Simulation summary

| Compound | Space group | System | Theory | Density of states within about 0.4 eV of the Fermi energy [states/eV per atom] |
|---|---|---|---|---|
| Ni6Pt5V | Immm | - | r²SCAN | 1.280 |
| AgO2Sr | P4/mmm | neutral O vacancy, simulation box of 32 atoms | r²SCAN+D3(BJ)-ATM | 0.150 |
| Mg3RuZn8 | P3m1 | - | WC | 0.248 |
| Ge3La2Pd2Si | Amm2 | - | SCAN+rVV10 | 0.401 |